Computed values

Q: What does PBEsol give for Pt substituting for Ir (site 1 of 3) in Ca2Ir4InGe3 (space group C222) (1 in 12)?
A: The electronic density of states near the Fermi level (within about 0.4 eV) is 0.436 states/eV per atom.